amorphous HfO$_2$ with 6.7 OH/nm², band of the bend of OH bonded to two Hf (the highest in wavenumber of 4 such; one mode per cell) at the reacting site after the step O-H* + HfCl4 → O-HfCl3* + HCl, cell area 1.2 nm² | r2SCAN+rVV10 (remark: such values missed their lab check in r2SCAN+rVV10; one small patch, and a learned potential made the glass; the product may have lower forms) | harmonic frequency 884 cm⁻¹ | harmonic frequency with H replaced by D 676 cm⁻¹
α-cristobalite SiO2(101) with 4.9 single silanols per nm², band of the torsion of OH bonded to Si (one mode per cell) at the reacting site before the step Hf-O-H* + ZrCl4 → Hf-O-ZrCl3* + HCl (earlier: HfCl4 binds at O-H and loses Cl as HCl, then H2O replaces the grafted group's Cl with OH, releasing HCl (three times)), 1.6 nm² cell | GGA-PBEsol (remark: such values missed their lab check in r2SCAN+rVV10) | harmonic frequency 869 cm⁻¹
cubic Sc$_2$O$_3$, interstitial H, charge -1, C3 symmetry, local vibrational mode: the 2nd highest of 2 | HSE06 at r2SCAN's lattice | harmonic frequency calculated in the 80-atom host supercell with one k-point 949 cm⁻¹
wurtzite GaN (P63mc), Cd on Ga's site next to interstitial F, charge -1, C1 but nearly Cs symmetry, local vibrational mode: the highest of 8, mostly of atoms other than the defect's F | HSE06 at r2SCAN's lattice | harmonic vibrational frequency 845 cm⁻¹
amorphous InGaZnO$_4$ with 6.9 OH/nm², band of the bend of OH bonded to Hf and In (the lower in wavenumber of 2 such; one mode per cell) at the reacting site before the step O-HfCl3* + H2O → O-HfCl2(OH)* + HCl (earlier: HfCl4 binds at O-H and loses Cl as HCl), cell area 1.2 nm² | GGA-PBEsol (remark: such values missed their lab check in r2SCAN+rVV10; one small patch, and a learned potential made the glass; other bonds also changed, which the equation doesn't show) | harmonic frequency 1085 cm⁻¹
β-Si3N4(0001) with 6.0 NH2 and 6.0 NH per nm², band of the symmetric N-H stretch of NH2 bonded to Si (one mode per cell) at the reacting site after the step N-H* + Hf(NEtMe)4 → N-Hf(NEtMe)3* + HNEtMe, 1.5 nm² cell | r2SCAN+rVV10 (remark: such values missed their lab check in r2SCAN+rVV10; the product may have lower forms) | harmonic frequency 3481 cm⁻¹ | anharmonic frequency (Morse estimate) 3322 cm⁻¹ | harmonic frequency with H replaced by D 2518 cm⁻¹
Si(100)-(2×1), with one H on each dimer atom, band of the umbrella of CH3 bonded to C (mixed with the wag of CH2 bonded to C and N; 7 modes per cell) at the reacting site after the step Si-H* + Hf(NEt2)4 → Si-Hf(NEt2)3* + HNEt2, 1.2 nm² cell | GGA-PBEsol (remark: the product may have lower forms) | intensity-weighted mean harmonic frequency 1323 cm⁻¹
pristine Mo(110), band of the umbrella of CH3 bonded to Si (one mode per cell) at the reacting site after the step SiMe3(NMe2) → SiMe3* + NMe2*, cell area 1.1 nm² | GGA-PBEsol (remark: such values missed their lab check in r2SCAN+rVV10; the product may have lower forms) | harmonic frequency 1171 cm⁻¹
hydroxylated MgO(111) surface (13.1 bridging OH/nm²), band of the O-H stretch of hydrogen-bonded OH bonded to three Mg (the lower in wavenumber of 2 such; one mode per cell) at the reacting site after the step O-H* + Hf(NMe2)4 → O-Hf(NMe2)3* + HNMe2, cell area 0.9 nm² | r2SCAN+rVV10 (remark: such values missed their lab check in r2SCAN+rVV10; the product may have lower forms) | harmonic frequency 3447 cm⁻¹ | harmonic frequency with H replaced by D 2514 cm⁻¹
4H-SiC (P63mc), Mg on Si's site, 4H polytype, charge +1, C3v symmetry, local vibrational mode: the 3rd highest of 3, mostly of atoms other than the defect's Mg, in a phonon gap | PBEsol at r2SCAN's lattice (remark: its lab check passed, but had no case like this) | harmonic vibrational frequency 633 cm⁻¹
bare Ru(0001), band of the bend of CH bonded to two C and Ru (mixed with the bend of CH bonded to two C; skeletal bend at CH bonded to two C and Ru; the 5th highest in wavenumber of 6 such; 2 modes per cell) at the reacting site before the step C5H5* + H* → CpH (earlier: CpH dissociates at a bond to H), 1.0 nm² cell | r2SCAN+rVV10 (remark: such values missed their lab check in r2SCAN+rVV10) | intensity-weighted mean harmonic frequency 783 cm⁻¹
hexagonal La$_2$O$_3$, missing La atom paired with substitutional Si on the La site, charge -2, C1 but nearly Cs symmetry, local vibrational mode: the highest of 5, mainly a stretch of O-Si | RPBE at r2SCAN's lattice (remark: its lab check passed, but had no case like this) | harmonic vibrational frequency 849 cm⁻¹